DFT results

Sc3Ir6Al2Ga19 (P1), far pair
functional: r2SCAN
shortest distance between the two Al atoms: 5.022 Å

intermetallic AlPt₁₃Pd₂ (Amm2), closely spaced impurity pair
functional: r2SCAN
shortest distance between the two Al atoms: 2.978 Å

intermetallic Mg₇AlPt₄ (C2/m), closely spaced impurity pair
functional: r2SCAN
shortest distance between the two Al atoms: 2.997 Å